{"formula": "LiGa2Ge (lithium gallium germanide)", "sg": "P4/mmm", "xc": "rVV10", "remark": "doubtful", "⟨vF⟩ [10⁵ m/s]": 12.60}
{"formula": "Nb3Ta2CN4", "sg": "P-6m2", "xc": "HSE06 hybrid DFT", "remark": "doubtful: it includes the strain energy of another functional's geometry", "ΔHf [eV per atom]": -1.10}